Simulation summary

Ag2CuPSe4 (I-4) was studied in r2SCAN, where its ⟨V_Bader⟩(Ag) equals 23.0 Å^3, its ⟨V_Bader⟩(Cu) equals 15.1 Å^3, its ⟨V_Bader⟩(P) equals 15.9 Å^3 and its ⟨V_Bader⟩(Se) equals 27.4 Å^3.
Within r2SCAN+rVV10, Ba2Bi (P4/nmm) is found to have a VB1–VB2 splitting in the spin channel of the VBM of 0.00 eV.